crystal, symmetry, system, method, remark, result
Ca3Mg2AgTl6Al3, "F222, #22", -, DFT (PBEsol), -, formation energy -0.15 eV/atom
ZrPdAg, P63/mmc, "(11-20) surface, 4.7 Å film", HSE06 hybrid DFT, doubtful: it includes the strain energy of another functional's geometry, surface energy 1.27 J/m2
MnVSb2O8, "Cmmm, #65", -, DFT (PBEsol), -, density of states within about 0.4 eV of the Fermi level 0.376 states/eV per atom; spin polarisation near the Fermi level 75.87 %; shear modulus (Hill average) 83.88 GPa; Young's modulus (Hill average) 219.5 GPa; largest spin moment on one atom 3.610 μB; Poisson's ratio (Hill average) 0.308
Ti2FeIr, "Fm-3m, #225", "(110) surface, 8.5 Å film", DFT (PBEsol), -, work function 4.51 eV
cubic FeZrF6, -, -, r2SCAN meta-GGA, -, largest spin moment on one atom 3.656 μB
AgCu2, Fd-3m, -, N12-SX, -, density of states within about 0.4 eV of the Fermi level 0.253 states/eV per atom
RhNi4Al5, "P4/mmm, #123", "(110) surface, 8.2 Å film", vdW-DF3-opt2, -, density of states within about 0.2 eV of the Fermi level 0.529 states/eV per atom
NbSnTe3Se, "Pm, #6", -, r²SCAN+D3(BJ), -, volume 29.3 Å³/atom
Zn2AlNO2, "Cmc2_1, #36", "Cu substitutional on Zn (Cu_{Zn}), 1 in 12", r2SCAN meta-GGA, -, substitution energy 2.35 eV
HfZrTaS6, "P312, #149", "two-dimensional structure, 1 layer", r²SCAN+D3(BJ), -, mean distance to the nearest neighbour 2.492 Å; height between the outermost atoms 2.951 Å; lattice constant a 6.148 Å
LaAl3O6, C2/c, "(001) surface, 8.2 Å film", r²SCAN+D3(BJ)-ATM, -, surface energy 1.86 J/m2
Mn2ZnGa, Fm-3m, "Ni substituting for Mn, 1 in 16", PBEsol+DMFT, -, largest lasting moment of a d shell in the paramagnet 2.753 μB; largest instantaneous moment of a d shell 3.079 μB
CuGeF6, "P-1, #2", -, HSE06 hybrid DFT, -, theoretical gap between filled and empty levels 4.591 eV; largest spin moment on one atom 0.866 μB
delafossite LaCuO2, -, "W substitutional on Cu (W_{Cu}), 1 in 8", r2SCAN meta-GGA, "doubtful: differences from other cells or methods may come from unequal k-meshes, smearings or other settings", largest spin moment on one atom 0.459 μB
Sr2MgBi2, "Cmc2_1, #36", "(110) surface, 9.4 Å film", DFT (PBEsol), -, electron affinity 2.58 eV
Sn5Ge7, "P-4m2, #115", -, HSE06 hybrid DFT, -, density of states within about 0.4 eV of the Fermi level 0.053 states/eV per atom